Computed values

| formula | space group | case | theory | remark | result |
|---|---|---|---|---|---|
| Se + Sr system (two neutral atoms in free space) | - | lowest electronic state found, relative to the separate atoms | scalar-relativistic LDA | not checked against measurements | pair interaction energy at an interatomic distance of 0.3 Å 8239.2 eV; pair interaction energy at an interatomic distance of 0.35 Å 5568.3 eV; pair interaction energy at an interatomic distance of 0.4 Å 3856.4 eV; pair interaction energy at an interatomic distance of 0.45 Å 2759.3 eV; pair interaction energy at an interatomic distance of 0.5 Å 2047.2 eV; pair interaction energy at an interatomic distance of 0.6 Å 1119.3 eV |
| InGaZnO₄ in the amorphous phase | - | In atom (neighbours O at 2.10, 2.13, 2.17, 2.20 and 2.28 Å; nearest metal Zn at 3.08 Å; 5.01 Å from the defect) at an O vacancy (charge +1; the missing O was bonded to 2 In and 1 Ga; nearest metals In at 1.7 Å, Ga at 1.9 Å, In at 2.3 Å, Ga at 3.7 Å and Ga at 3.7 Å) | HSE06 on r²SCAN geometries | not checked against measurements; a learned potential made the glass; this method's Ga and In couplings were 30 to 70% too small in two measured radicals; the isotropic part lacks core polarization; this form is never the stable one in HSE06 | ¹¹⁵In isotropic hyperfine coupling constant 52.8 MHz; principal ¹¹⁵In hyperfine coupling constant of least magnitude 50.8 MHz; intermediate-magnitude principal value of the ¹¹⁵In hyperfine tensor 50.9 MHz; principal hyperfine parameter A_ii of ¹¹⁵In (largest in magnitude) 56.5 MHz |
| monoclinic P21/c Hf₀.₅Zr₀.₅O₂ with 3.12% cation-site Mg doping and 1.56% of O sites vacant for charge compensation | - | stress-free, one quasi-random Zr16Hf15MgO63 cell | r²SCAN | not checked against measurements | shortest lattice parameter of the pseudocubic cell 5.139 Å; intermediate-length cell edge in the pseudocubic setting 5.194 Å; max(a_pc, b_pc, c_pc) 5.311 Å |
| F⁻-induced Si–Sn bond scission in the SiGeSn model cluster Si(OH)₃-SnH₃ in water | - | 3 further explicit waters, etchant at 1 mol/L, associative path | r²SCAN-D4/SMD//B3LYP-D4 | this method missed its lab check | overall free-energy barrier ΔG‡ (25 °C, largest climb from the reactants or any earlier minimum) 35.7 kJ mol⁻¹; base-10 logarithm of the per-bond Eyring rate in s⁻¹ at 25 °C and an etchant concentration of 1 mol L⁻¹ 6.5 |
| V_O defect in the interface region of a-HfO₂ on a-InGa₃Zn₂O₈ | - | 2.5 Å into the amorphous InGa3Zn2O8 from interface 1, total charge +1, reaction: H in the O vacancy → the vacancy + H on a nearby anion | r²SCAN | one path at one site in one model; only H's modes are counted; not checked against measurements | ZPE(TS) − ZPE(initial state), H isotope -0.070 eV; ΔE_ZPE‡ (forward, D) -0.049 eV; ZPE correction to the reverse activation energy (H) -0.190 eV; ΔE_ZPE,rev (D) -0.135 eV; zero-point vibrational energy (ZPVE) correction to the energy of reaction, with H 0.121 eV; zero-point energy correction to the reaction energy, with deuterium 0.085 eV |
| monoclinic Ga₂O₃ | - | interstitial carbon atom, charge +3, spin 1/2, about Cs symmetry, nucleus: Ga with 4 O at 1.79 to 1.97 Å, 2.4 Å from the atom with the most spin, mean of 2 alike | r²SCAN on HSE06 geometries | this charge is never the stable one; the isotropic part lacks core polarization; in a test radical the isotropic part was over 25% off the all-electron value | ⁶⁹Ga isotropic hyperfine coupling -46.7 MHz; Ga-69 dipolar hyperfine constant A_dip (A∥ = A_iso + 2A_dip) 3.63 MHz |
| cubic La₃Te₄ | #220 | r2SCAN structure | HSE06 + Boltzmann transport with a constant relaxation time | the same calculation in r2SCAN missed its lab check on Hall coefficients for a constant mean free path; without dispersion, so weakly bound layers or chains may lie too far apart | low-field ordinary Hall constant at 295 K (positive if hole-like) -16.1 ×10⁻¹⁰ m³/C |
| amorphous InGaZnO_x (In/Ga/Zn molar ratio 4/1/1) | - | O atom (neighbours Ga at 1.87 Å (which has 3 O), Zn at 2.00 Å (4 O), Ga at 2.03 Å (5 O), In at 2.25 Å (5 O); 2.85 Å from the defect) at an O vacancy (charge +1; the missing O was bonded to 1 In, 1 Ga and 2 Zn; nearest metals Ga at 1.8 Å, In at 2.3 Å, Zn at 2.3 Å, Zn at 2.5 Å and Zn at 3.4 Å) | HSE06 on r²SCAN geometries | not checked against measurements; a learned potential made the glass; it may ionize in a larger cell; this form is never the stable one in HSE06 | isotropic component of the ¹⁷O hyperfine tensor -48.4 MHz; principal ¹⁷O HFCC (smallest in magnitude) -38.2 MHz; ¹⁷O HFC tensor principal value of intermediate magnitude -38.5 MHz; largest-magnitude principal value of the ¹⁷O hyperfine tensor -68.4 MHz |